Formula	Theory	Remark	Result
NiSi(001) (Pnma)/TiO2(100) (P4_2/mnm) interface	r²SCAN+rVV10	this method failed a lab check: work of separation	work of separation W_sep 1.26 J/m²
Fm-3m CsF(110) on Pm-3m BaSnO3(110), fit 3	r²SCAN+rVV10	-	work of separation W_sep 0.926 J/m²; minimum interfacial distance 2.55 Å; interface dipole -1.94 eV
Al3Sc(111)–Al-terminated Nb2AlC(0001) interface	r²SCAN+rVV10	-	work of separation W_sep 2.59 J/m²; min(W_sep, 2γ_metal) 2.59 J/m²; equilibrium wetting angle θeq 43.6 °; interfacial separation 2.40 Å
SrCaSi(100) (Pnma)/MgO(100) (Fm-3m) interface	r²SCAN+rVV10	-	work of separation W_sep 0.420 J/m²; minimum interfacial distance 2.66 Å; interface dipole 0.575 eV
ZrO2(111) (Fm-3m)/Y2Si2O7(010) (C2/m) interface	r²SCAN+rVV10	-	work of separation W_sep 1.11 J/m²; minimum interfacial distance 2.03 Å; interface dipole 1.06 eV
CuS2(100) (Pa-3)/CoAl(110) (Pm-3m) interface	r²SCAN+rVV10	-	work of separation W_sep 2.16 J/m²; minimum interfacial distance 2.14 Å; contact potential difference Φ(CuS2) − Φ(CoAl) 0.331 eV
Fd-3m ScNi2(110) on P63/mmc Ru(10-11), fit 2	r²SCAN+rVV10	-	work of separation W_sep 4.61 J/m²; minimum interfacial distance 2.31 Å; contact potential difference Φ(ScNi2) − Φ(Ru) -0.763 eV
Bi2O2Se(101) (I4/mmm)/SnSe2(0001) (P-3m1) interface	r²SCAN+rVV10	-	work of separation W_sep 0.310 J/m²; minimum interfacial distance 3.31 Å; interface dipole -0.863 eV
Fm-3m Pt(100) on Pnma TiB(001)	r²SCAN+rVV10	-	work of separation W_sep 5.92 J/m²; minimum interfacial distance 2.13 Å; contact potential difference Φ(Pt) − Φ(TiB) 2.26 eV
P4/nmm LaCuOS(101) on Fm-3m Mg2Sn(111)	r²SCAN+rVV10	-	work of separation W_sep 0.848 J/m²; minimum interfacial distance 1.98 Å; interface dipole 0.127 eV
TmNiSb(110) (F-43m)/CuGaSe2(110) (I-42d) interface	r²SCAN+rVV10	-	work of separation W_sep 1.36 J/m²; minimum interfacial distance 2.27 Å; interface dipole -1.05 eV
SrWO4(101) (I4_1/a)/SrZn2P2(0001) (P-3m1) interface	r²SCAN+rVV10	-	work of separation W_sep 0.612 J/m²; minimum interfacial distance 2.08 Å; interface dipole -1.58 eV
AuSn(10-10) (P6_3/mmc)/SrZn2P2(0001) (P-3m1) interface	r²SCAN+rVV10	this method failed a lab check: work of separation	work of separation W_sep 0.731 J/m²
VN(100) (Fm-3m)/CdS(100) (F-43m) interface	r²SCAN+rVV10	this method failed a lab check: work of separation	work of separation W_sep 0.859 J/m²
Sn(110) (I4_1/amd)/Zr3O(10-11) (R-3c) interface, fit 4	r²SCAN+rVV10	-	work of separation W_sep 2.73 J/m²; minimum interfacial distance 2.73 Å; contact potential difference Φ(Sn) − Φ(Zr3O) 1.36 eV
R-3m PdCoO2(0001) on Fd-3m PrPt2(111)	r²SCAN+rVV10	-	work of separation W_sep 4.72 J/m²; minimum interfacial distance 2.15 Å; contact potential difference Φ(PdCoO2) − Φ(PrPt2) 4.29 eV
I41/amd Sn(110) on Fd-3m YRh2(110), fit 2	r²SCAN+rVV10	-	work of separation W_sep 3.05 J/m²; minimum interfacial distance 2.59 Å; contact potential difference Φ(Sn) − Φ(YRh2) 0.242 eV
Sn(110) (I4_1/amd)/BaNbO3(100) (Pm-3m) interface	r²SCAN+rVV10	-	work of separation W_sep 1.19 J/m²; minimum interfacial distance 3.39 Å; contact potential difference Φ(Sn) − Φ(BaNbO3) 2.35 eV
Pnma GaO2H(100) on P3221 SiO2(01-11)	r²SCAN+rVV10	-	work of separation W_sep 0.978 J/m²; minimum interfacial distance 0.974 Å; interface dipole -0.145 eV
P-43m Cu3TaTe4(100) on Cmcm Sr3Sn2O7(100)	r²SCAN+rVV10	-	work of separation W_sep 0.859 J/m²; minimum interfacial distance 1.85 Å; interface dipole 0.875 eV
SrZrO3(010) (Pnma)/CaS(100) (Fm-3m) interface	r²SCAN+rVV10	-	work of separation W_sep 1.74 J/m²; minimum interfacial distance 2.41 Å; interface dipole -0.564 eV
PdSi(101) (Pnma)/Lu2SiO5(20-1) (C2/c) interface	r²SCAN+rVV10	this method failed a lab check: work of separation	work of separation W_sep 1.07 J/m²
AuZn(110) (Pm-3m)/Li2CN2(213) (I4/mmm) interface	r²SCAN+rVV10	this method failed a lab check: work of separation	work of separation W_sep 0.555 J/m²
Pmmn Ag3Sn(100) on Fm-3m K2S(111)	r²SCAN+rVV10	this method failed a lab check: work of separation	work of separation W_sep 0.382 J/m²